First-principles data

Calculations on the (11-20) surface of hexagonal CaLaPd₄Ga₂ in #187 (6.5 Å film) with PBEsol (remark: doubtful) yield a density of states within about 0.2 eV of the Fermi energy of 0.604 states/eV per atom.

With vdW-DF3-opt1, we obtain for hexagonal TaNb₄V₂N₇ in #187 an elastic stiffness c33 of 815.2 GPa, an elastic stiffness c44 of 230.2 GPa and a Poisson's ratio (Voigt–Reuss–Hill average) of 0.220.

With r2SCAN, we obtain for rhombohedral AgCu₂Al₄ in #166 a density of states within about 0.4 eV of the Fermi energy of 0.271 states/eV per atom.

With MS0, we obtain for a neutral H self-interstitial (Hᵢ) in cubic Fr₂PdH₆ in #225 (36-atom cell) (remark: doubtful: differences from other cells or methods may come from unequal k-meshes, smearings or other settings) a highest spin moment of any atom of 0.375 Bohr magnetons.

Calculations on Br substituting for Te (site 3 of 3) in Ag3VTe4 in Pmn21 (1 in 16) with r2SCAN+D3(BJ) yield a net magnetic moment of the simulation cell (spin only) of 1 Bohr magnetons and a highest spin moment of any atom of 1.596 Bohr magnetons.

With r2SCAN+D3(BJ), we obtain for monoclinic AgOF in #12 a mean atomic volume of 14 A^3/atom.

Calculations on orthorhombic MnCoCuNi in #47 with r2SCAN (remark: doubtful) yield an enthalpy of mixing ΔH_mix from the P4/mmm end members MnCo₂Ni and MnCu₂Ni of 14.88 meV/atom.

Calculations on monoclinic Sn₄Ge₄SeSTe₆ in #8 with SevenNet-l3i5 (machine-learned potential) (remark: doubtful: it includes the strain energy of another functional's geometry) yield an enthalpy of mixing ΔH_mix from the Pm end members Sn₂Ge₂STe₃ and Sn₂Ge₂SeTe₃ of -0.146 meV/atom.

With r2SCAN, we obtain for the (110) surface of tetragonal MgSnBi₂ in #122 (7.1 Å film) an E_surf of 0.4 J m⁻².

Calculations on the (10-10) surface of FeCo8Ni3 in P-31m (3.7 Å film) with HSE06 yield a highest spin moment of any atom of 3.114 Bohr magnetons.

With SevenNet-l3i5 (machine-learned potential), we obtain for cubic MoSe₂ in #205 a mean atomic volume of 20 A^3/atom.

With LDA, we obtain for Mn replacing Cu (Mn_Cu) in tetragonal Ba₂MgCu₂ in #127 (12.5% Mn) a density of states within about 0.4 eV of the Fermi energy of 0.785 states/eV per atom, a near-EF spin polarization of -15.69 %, a net magnetic moment of the simulation cell (spin only) of 3.887 Bohr magnetons and a highest spin moment of any atom of 4.136 Bohr magnetons.